First-principles data

Task: estimate the r2SCAN result for MoFeCoPb (space group F-43m) (using the CrFeCoPb cell parameters).
Answer: total magnetic moment per atom 0.75 μB per atom

Q: What does PBEsol give for Nb5Cu (space group Cmmm) (remark: without LO-TO splitting)?
A: The top zone-centre optical mode is 242 1/cm.

Task: estimate the PBEsol result for SrSc2HfO6 (space group P-3m1).
Answer: softest optical mode frequency at q = 0 (negative if unstable) 60.08 1/cm, orientationally averaged electronic relative permittivity εr,∞ 4.341, directionally averaged long-wavelength refractive index 2.084 and birefringence (ne − no) 0.083

Task: estimate the PBEsol result for BaZn2Al2 (space group P4/mmm).
Answer: softest optical mode frequency at q = 0 (negative if unstable) 117.8 1/cm, ρab (phonon-limited, 300 K) 19.31 μΩ cm, phonon-limited resistivity along the c axis at 300 K 27.58 μΩ cm, electron-phonon coupling constant λ 0.460 and conduction-electron mean free path at 300 K 7.520 nm

Task: estimate the PBEsol result for MgHfIrTl (space group F-43m).
Answer: formation energy -0.24 eV/atom

Q: What does PET-OMAD-S (machine-learned potential) give for TiCuGa2 (space group P4/mmm)?
A: The average volume per atom is 14.0 Å3/atom.

Q: What does BEEF-vdW give for Ni8AgAu (space group P2/m)?
A: The near-Fermi-level density of states (DOS, window half-width ≈ 0.4 eV) is 1.411 states/eV per atom, the DOS spin polarization near EF is -69.35 %, the largest on-site spin moment is 0.693 μB and the ΔH_mix relative to Ni4Ag (R-3m) and Ni4Au (R-3m) is -6.477 meV per atom.

Q: What does PET-OMat-S+D3(BJ) (machine-learned potential) give for Cu2ZnSiSSe3 (space group Cm) (+0.8% biaxial strain parallel to (001)) (remark: without LO-TO splitting)?
A: The top zone-centre optical mode is 451 1/cm.